SrYAgSe3 [Cmcm] by r²SCAN -> calculated E_g^dir 1.986 eV
Cu2CdGeTe4 [I-42m] by HSE06 -> calculated E_g^dir 0.751 eV
Hg2Zn3S4Se [Imm2], using the Cd2Zn3S4Se cell parameters by HSE06 -> calculated E_g^dir 1.535 eV
Ba2AgAs [R3m], using the Ba2AgP cell parameters by WC -> calculated E_g^dir 0.850 eV